First-principles data

[r2SCAN on HSE06 geometries] wurtzite AlN (space group P63mc), Mg on Al's site next to a vacancy of N, charge -1, spin 1/2, about Cs symmetry, nucleus: Al with 4 N at 1.88 to 1.89 Å, 3.04 Å from the atom with the most spin (remark: the sign means little, as η is near 1): ²⁷Al CQ = -0.81 MHz